* Cu(vtms) adsorbed on Cu(111), vtms: vinyltrimethylsilane, SiC5H12: rev-vdW-DF2 shortest bond from adsorbate Cu to surface Cu 2.42 Å, longest Cu-C bond length within the adsorbate 2.08 Å, C-C bond length within the adsorbate 1.38 Å, longest C-Si bond length within the adsorbate 1.89 Å
* Cu(CH3C(CH2)CH3) adsorbed on Al-terminated θ-CuAl2(001): rev-vdW-DF2 shortest bond from adsorbate Cu to surface Cu 2.36 Å, shortest bond from adsorbate Cu to surface Al 2.56 Å, longest Cu-C bond length within the adsorbate 2.18 Å, longest C-C bond length within the adsorbate 1.51 Å